{"formula": "Ga4P3Sb", "sg": "I-42m", "xc": "PBEsol on HSE06 bands + SOC", "electron mobility at 300 K (mean over directions) [cm²/(V s)]": 1919, "electron mobility at 300 K (in the basal plane) [cm²/(V s)]": 2041, "electron mobility at 300 K (along c) [cm²/(V s)]": 1674, "hole mobility at 300 K (mean over directions) [cm²/(V s)]": 395.7, "hole mobility at 300 K (in the basal plane) [cm²/(V s)]": 408.6, "hole mobility at 300 K (along c) [cm²/(V s)]": 369.9}
{"formula": "BeHg2ZnTe4", "sg": "R3m", "xc": "B3PW91", "calculated band gap [eV]": 1.10}